First-principles data

Formula & Space group & Theory & Theoretical electronic band gap [eV] \\
\hline
monoclinic RbAgZrTe3 & P21/m, #11 & r2SCAN+rVV10 & 0.32 \\
tetragonal RbTlSe2 & I4/mcm, #140 & DD-r2SCANH with spin-orbit coupling & 2.07 \\